When cubic In2Pd in No. 225 is calculated with r2SCAN meta-GGA, the ΔHf is -0.47 eV/atom.

We ran vdW-DF-cx on Mg6RhIn2 in P-62m and found that its ΔHf is -0.22 eV/atom.

We ran PET-OMat-S (machine-learned potential) on trigonal Pd2LaSrAs2 in No. 164 and found that its ΔHf is -1.13 eV/atom.

We ran HSE06 hybrid DFT on trigonal Nb2TaMoC2 in No. 156 (remark: doubtful: it includes the strain energy of another functional's geometry) and found that its ΔHf is -0.57 eV/atom.